First-principles data

crystal & symmetry & system & functional & remark & defect formation energy [eV] \\
\hline
MnNiTi₂O₆ (manganese nickel titanium oxide) & R3 & neutral Ti vacancy defect (v_Ti) (3-fold site), 40-atom simulation cell, with respect to the elemental phases & PBE & - & 6.19 \\
La$_3$Al$_3$N$_2$O$_6$ & #8 & Vac$_{\mathrm{Al}}$ (q = 0) (3-fold site), vs. pure elements, 28 atoms/cell & PBE+D3 & doubtful: it includes the strain energy of another functional's geometry & 8.14 \\
TaSi$_5$Ge$_6$ & #115 & Ta$_{\mathrm{i}}$ (q = 0), vs. pure elements, 24 atoms/cell & MACE-MPA-0 (machine-learned potential) & - & -0.30 \\
KLiBi$_2$O$_6$ & #146 & Li$_{\mathrm{Bi}}$ (q = 0) (site 2 of 2), vs. pure elements, 30 atoms/cell & PBEsol & doubtful & 0.85 \\
1T-TiS$_2$ & - & Vac$_{\mathrm{S}}$ (q = 0), Ti-rich environment, 27 atoms per supercell & PBE+D3(BJ) & - & 0.19 \\
W$_3$MoSi$_8$ & #12 & Vac$_{\mathrm{W}}$ (q = 0) (site 1 of 2), vs. pure elements, 36 atoms/cell & PBE & - & 2.92 \\
WMoS$_2$Se$_2$ & #187 & Vac$_{\mathrm{Mo}}$ (q = 0), vs. pure elements, 24 atoms/cell & PBE+D3(BJ) & - & 6.83 \\
Ag3In & P-3m1 & neutral Ag vacancy (next to 12 Ag), 36-atom cell, Ag-rich & r2SCAN & - & 1.00 \\
Si$_3$C & #156 & O$_{\mathrm{i}}$ (q = 0), Si-rich environment, 36 atoms per supercell & MACE-MPA-0 (machine-learned potential) & - & -3.04 \\
C14 ZrAl$_2$ & - & Al$_{\mathrm{Zr}}$ (q = 0), Al-rich environment, 36 atoms per supercell & PET-MAD-S 1.6 (machine-learned potential) & - & 0.17 \\
MgCu$_4$Sn & #216 & Vac$_{\mathrm{Cu}}$ (q = 0), vs. pure elements, 24 atoms/cell & PET-MAD-S 1.6 (machine-learned potential) & - & 0.94 \\
CaPdPb & #189 & Ca$_{\mathrm{Pd}}$ (q = 0) (next to 6 Ca and 3 Pb), vs. pure elements, 27 atoms/cell & PBEsol & - & 1.79 \\
Ag & Fm-3m & neutral C interstitial, 27-atom cell, from the pure elements & PBE & doubtful & 3.99 \\
GeSi5N8 & I-4 & neutral Ge-on-Si antisite (site 1 of 2), 56-atom cell, from the pure elements & r2SCAN & - & 2.59 \\
MgCdAl$_4$O$_8$ & #216 & Vac$_{\mathrm{O}}$ (q = 0) (next to 3 Al and 1 Mg), vs. pure elements, 28 atoms/cell & LDA & doubtful: it includes the strain energy of another functional's geometry & 7.59 \\
GeBi$_2$Te$_4$ & #166 & Vac$_{\mathrm{Te}}$ (q = 0) (3-fold site), vs. pure elements, 28 atoms/cell & rVV10 & - & 1.49 \\